First-principles data

compound	symmetry	functional	net magnetic moment μ [Bohr magnetons per atom]
Fr₂Cl₁₃	P1̄	r2SCAN+rVV10	0.00
Rb3VCl6	C2/c	r2SCAN+U+rVV10	0.20